DFT (PBE) gives CsMn2Cl6 (Fd-3m) a ΔHf of -1.28 eV/atom.
r2SCAN meta-GGA predicts that ReRuAl₂ (No. 129) has a ΔHf of -0.59 eV/atom.
r2SCAN+U gives Cs7Ni2F11 (I4/mmm) a ΔHf of -2.74 eV/atom.
r2SCAN meta-GGA gives YZrN₂ (No. 166) a ΔHf of -1.97 eV/atom.
r2SCAN meta-GGA gives ilmenite-type NiMnO₃ a ΔHf of -1.75 eV/atom.
r2SCAN+rVV10 predicts that Ba3LaAs3 (R3c) has a ΔHf of -1.51 eV/atom.
DFT (PBE) gives NaMnFeH₇ (No. 44) a ΔHf of 0.11 eV/atom.
r2SCAN meta-GGA predicts that ScTh₂PS₄ (No. 55) has a ΔHf of -2.03 eV/atom.
r2SCAN meta-GGA gives GaCr₄Se₈ (No. 216) a ΔHf of -0.78 eV/atom.
r2SCAN+D4 predicts that H₃PO₂ (No. 36) has a ΔHf of -1.00 eV/atom. In the lab, H3PO2 (P21212) shows a formation enthalpy of -144.5 kcal/mol (relative to white phosphorus).
r2SCAN+rVV10 predicts that BaBe₃Te₄ (No. 40) has a ΔHf of -0.79 eV/atom.
r2SCAN+rVV10 gives Cs3LaSb2 (Ibam) a ΔHf of -0.81 eV/atom.
DFT (PBE) gives VAu₃ (No. 221) a ΔHf of 0.08 eV/atom.
r2SCAN meta-GGA gives Lu₄Ni₃O₉ (No. 12) a ΔHf of -2.73 eV/atom.
r2SCAN meta-GGA predicts that K2MgV2O7 (P42/mnm) has a ΔHf of -2.64 eV/atom.
r2SCAN+rVV10 predicts that Na₅AuBi₂ (No. 25) has a ΔHf of -0.41 eV/atom.
r2SCAN meta-GGA gives Hg3Te2F2 (I213) a ΔHf of -0.81 eV/atom.
r2SCAN+U gives K₂CoMo₃O₁₁ (No. 15) a ΔHf of -1.89 eV/atom.
HSE06 hybrid DFT predicts that ordered Ba₀.₅Ca₀.₅TiN₂ (No. 99) has a ΔHf of -1.39 eV/atom.
r2SCAN meta-GGA gives Gd₅Sn₃ (No. 193) a ΔHf of -0.82 eV/atom.
DFT (PBE) gives K₂AuOI (No. 74) a ΔHf of -0.97 eV/atom.
r2SCAN+rVV10 predicts that K₃Na₂Se₄I (No. 166) has a ΔHf of -1.17 eV/atom.
DFT (PBE) gives LuSF (P213) a ΔHf of -2.88 eV/atom.
r2SCAN meta-GGA gives Na2BiAuO4 (C2/m) a ΔHf of -1.11 eV/atom.